Computed values

Compound & Symmetry & Functional & Net magnetic moment [μB per atom] \\
\hline
Fe$_{6}$CoNi & #38 & r2SCAN & 2.34 \\